Calculated properties

| Formula | Symmetry | Theory | Result |
|---|---|---|---|
| Ce₂ThN | P4/nmm, no. 129 | r²SCAN | atomic volume 22.7 A^3/atom |
| MoO(P2O7) | P1 | r2SCAN+U | E_form -2.17 eV per atom |
| UNBr | P6₃/mmc, no. 194 | r2SCAN+rVV10 | calculated VBM–CBM gap 0.26 eV |
| Cd2SnBi3 | Imm2 | r²SCAN | E_form 0.09 eV per atom |